First-principles data

We ran r2SCAN on a neutral V vacancy in V2MoAu (P4/mmm) (32-atom cell) and found that its electronic density of states near the Fermi level (within about 0.4 eV) is 1.038 states/eV per atom.